With DFT-PBEsol, we obtain for a 4-atom Nb cluster on Si(111), with one CH3 on each top Si atom (lowest form found, unreacted with the surface) (remark: the same calculation in r2SCAN+rVV10 missed its lab check; an atom lies within the surface; includes the cost of raising sunken adatoms to the surface; rests on an intact structure that is metastable against reacting with the surface) an island binding energy per atom with respect to well-separated adatoms (> 0 if bound) of -0.01 eV and a single-atom removal energy, referenced to an isolated adatom on the surface of 1.42 eV.
Calculations on Sn_6 cluster on monolayer MoTe2 (most stable cluster geometry obtained, surface reaction not included) with rev-vdW-DF2 (remark: the same calculation in r2SCAN+rVV10 missed its lab check) yield an island binding energy per atom with respect to well-separated adatoms (> 0 if bound) of 1.60 eV, a single-atom removal energy, referenced to an isolated adatom on the surface of 2.23 eV, a reaction energy for dissociation into adsorbed fragments of 4 and 2 atoms of 2.41 eV and a reaction energy for dissociation into adsorbed fragments of 3 and 3 atoms of 2.52 eV.